DFT results

compound & symmetry & theory & calculated band gap [eV] & experiment \\
\hline
InAlAsBi & P3m1 & HSE06 & 0.00 & - \\
Sr2PtTeO6 & I4/m & HSE06 & 0.54 & - \\
C14 Laves phase ZrRe2 & - & WC & 0.00 & band gap 0 eV (C14, a metal, no gap) \\
ordered SnS1.75Se0.25 & R3m & HSE03 & 1.55 & - \\